DFT results

## strontium zirconate (SrZrO$_{3}$) [R$\bar{3}$c, no. 167]
LDA results
computed direct gap E$_{g}$,dir: 3.704 eV

## HfPtS3Te [P3m1], +4.5% uniaxial strain along [0001]
HSE06 results
computed direct gap E$_{g}$,dir: 1.408 eV
median optical transition energy: 3.513 eV

## C8H8BrNSe2 [P21]
HSE06+D3(BJ) results
computed direct gap E$_{g}$,dir: 2.290 eV
hole effective mass (harmonic mean over directions): 3.056 m₀

## Y2Pd2O5 [P42/m], on the lattice of Y2Co2O5
HSE06 results
computed direct gap E$_{g}$,dir: 3.503 eV

## Cu2GeO3 [Imm2]
HSE06 results
remark: doubtful: it relaxed to a cell whose proportions differ from the given one's by over 8%
computed direct gap E$_{g}$,dir: 1.351 eV

## ordered AlP$_{0.5}$As$_{0.5}$ [R3m, no. 160], -1.6% equibiaxial strain in (10$\bar{1}$0)
evGW0@r²SCAN results
computed direct gap E$_{g}$,dir: 3.040 eV

## C6H10N22O4 [P-1], at 3 GPa
mBJ results
computed direct gap E$_{g}$,dir: 3.259 eV

## Na3PSe4 [Pmn21]
HSE06 results
computed direct gap E$_{g}$,dir: 2.978 eV

## LaTlInYSe$_{4}$ [P2/m, no. 10]
HSE06 results
computed direct gap E$_{g}$,dir: 1.698 eV

## aluminum telluride (Al$_{2}$Te$_{3}$) [Imm2, no. 44]
PBE0 results
computed direct gap E$_{g}$,dir: 2.470 eV
experiment: Al2Te3 (wurtzite, P63mc): optical gap 2.2 eV (300 K)

## ordered HgS$_{0.125}$Se$_{0.875}$ [P3m1, no. 156]
PBE0 results
remark: doubtful: the k-mesh, or the interpolation on it, may be too coarse
computed direct gap E$_{g}$,dir: 0.365 eV

## C$_{10}$H$_{10}$Cl$_{4}$N$_{2}$Pt [C2/m, no. 12]
HSE06+D3(BJ) results
computed direct gap E$_{g}$,dir: 2.000 eV